Simulation summary

Formula, Functional, Remark, Result
PH₂(ads) → PH(ads) + H(ads) on Si-terminated Mo₃Si(110), rev-vdW-DF2, -, "P-H bond length in the transition state (breaking bond) 1.80 Å; ν_imag of the transition state (magnitude, slab frozen) 151 1/cm; net charge on the adsorbate at the saddle point (Bader partitioning) -0.78 e; ZPE difference between transition state and initial state -0.08 eV"
dissociation of adsorbed PH₃ into adsorbed PH₂ and H on Ru(0001), rev-vdW-DF2, the saddle is mainly another motion than the bond's breaking, "P-H bond length in the transition state (breaking bond) 1.44 Å; ν_imag of the transition state (magnitude, slab frozen) 85 1/cm; net charge on the adsorbate at the saddle point (Bader partitioning) 0.13 e; ZPE difference between transition state and initial state -0.02 eV"
"surface reaction PH₃_ads → PH₂_ads + H_ads on CoSi(100), Co/Si termination", rev-vdW-DF2, the saddle is mainly another motion than the bond's breaking, "P-H bond length in the transition state (breaking bond) 1.61 Å; ν_imag of the transition state (magnitude, slab frozen) 64 1/cm; net charge on the adsorbate at the saddle point (Bader partitioning) -0.08 e; ZPE difference between transition state and initial state -0.07 eV"
dissociation of adsorbed PH₂ into adsorbed PH and H on Co(0001), rev-vdW-DF2, the saddle is mainly another motion than the bond's breaking, "P-H bond length in the transition state (breaking bond) 1.46 Å; ν_imag of the transition state (magnitude, slab frozen) 164 1/cm; net charge on the adsorbate at the saddle point (Bader partitioning) -0.15 e; ZPE difference between transition state and initial state 0.05 eV"
PH* dissociation into H* and P* on the Si-terminated (101̄1) surface of hexagonal MoSi₂, rev-vdW-DF2, -, "P-H bond length in the transition state (breaking bond) 1.69 Å; ν_imag of the transition state (magnitude, slab frozen) 345 1/cm; net charge on the adsorbate at the saddle point (Bader partitioning) -0.90 e"
the reaction PH3* → PH2* + H* on Ni/Si-terminated NiSi(111), rev-vdW-DF2, -, "P-H bond length in the transition state (breaking bond) 1.70 Å; ν_imag of the transition state (magnitude, slab frozen) 679 1/cm; net charge on the adsorbate at the saddle point (Bader partitioning) -0.18 e; ZPE difference between transition state and initial state -0.13 eV"